Within r²SCAN, orthorhombic ZnTi4B6 (space group Cmmm) is found to have a logarithmic mean energy of the phonons that couple of 46.7 meV and a product of λ and the phonons' mean square energy in r2SCAN of 716 meV².
Within PBEsol, hexagonal RuLi2Si3 (space group P6_3/mmc) is found to have a logarithmic mean energy of the phonons that couple of 19.7 meV, a London penetration depth without defects of 65 nm, a coherence length without defects of 16 nm, a spread of the superconducting gap over the Fermi surface of 40 % and a product of λ and the phonons' mean square energy of 629 meV².
LiPd4O5 (space group P2/m) was studied in PBEsol, where its logarithmic mean energy of the phonons that couple equals 20.4 meV and its product of λ and the phonons' mean square energy equals 71 meV².
hexagonal TiMg2B6 (space group P6/mmm) (spin-orbit: if heavy) was studied in r²SCAN, where its logarithmic mean energy of the phonons that couple equals 61.4 meV, its London penetration depth without defects in r2SCAN, with any correction for spin-orbit coupling equals 50 nm, its coherence length without defects in r2SCAN, with any correction for spin-orbit coupling equals 128 nm, its spread of the superconducting gap over the Fermi surface in r2SCAN, with any correction for spin-orbit coupling equals 258 % and its product of λ and the phonons' mean square energy in r2SCAN, with any correction for spin-orbit coupling equals 2285 meV².
Within r²SCAN, MnP-type PtGe (space group Pnma) is found to have a logarithmic mean energy of the phonons that couple of 10.6 meV and a product of λ and the phonons' mean square energy in r2SCAN of 62 meV².
NiBe3Al2 (space group P63/mmc) was studied in r²SCAN, where its logarithmic mean energy of the phonons that couple equals 36.2 meV and its product of λ and the phonons' mean square energy in r2SCAN equals 489 meV².
hexagonal NbTi3N4 (space group P6_3/mmc) was studied in PBEsol, where its logarithmic mean energy of the phonons that couple equals 35.5 meV, its London penetration depth without defects equals 60 nm, its coherence length without defects equals 24 nm, its spread of the superconducting gap over the Fermi surface equals 44 % and its product of λ and the phonons' mean square energy equals 1408 meV².
tetragonal Be4Cu (space group I4/m) (spin-orbit: if heavy) was studied in r²SCAN, where its logarithmic mean energy of the phonons that couple equals 37.9 meV, its London penetration depth without defects in r2SCAN, with any correction for spin-orbit coupling equals 32 nm, its coherence length without defects in r2SCAN, with any correction for spin-orbit coupling equals 767 nm, its spread of the superconducting gap over the Fermi surface in r2SCAN, with any correction for spin-orbit coupling equals 54 % and its product of λ and the phonons' mean square energy in r2SCAN, with any correction for spin-orbit coupling equals 1050 meV².
Within r²SCAN, rhombohedral Tc3MoZrSc (space group R3m) (spin-orbit: if heavy) is found to have a logarithmic mean energy of the phonons that couple of 15.3 meV, a London penetration depth without defects in r2SCAN, with any correction for spin-orbit coupling of 57 nm, a coherence length without defects in r2SCAN, with any correction for spin-orbit coupling of 35 nm, a spread of the superconducting gap over the Fermi surface in r2SCAN, with any correction for spin-orbit coupling of 44 % and a product of λ and the phonons' mean square energy in r2SCAN, with any correction for spin-orbit coupling of 294 meV².
Within r²SCAN, Y2NiBeSi2 (space group Pmm2) (spin-orbit: if heavy) is found to have a logarithmic mean energy of the phonons that couple of 21.0 meV and a product of λ and the phonons' mean square energy in r2SCAN, with any correction for spin-orbit coupling of 259 meV².
Within PBEsol, trigonal Nb2ZrC3 (space group P-3m1) is found to have a logarithmic mean energy of the phonons that couple of 29.2 meV, a London penetration depth without defects of 54 nm, a coherence length without defects of 83 nm, a spread of the superconducting gap over the Fermi surface of 50 % and a product of λ and the phonons' mean square energy of 1112 meV².
cubic La4As3 (space group I-43d) was studied in PBEsol, where its logarithmic mean energy of the phonons that couple equals 11.3 meV, its London penetration depth without defects equals 116 nm, its coherence length without defects equals 38 nm, its spread of the superconducting gap over the Fermi surface equals 18 % and its product of λ and the phonons' mean square energy equals 128 meV².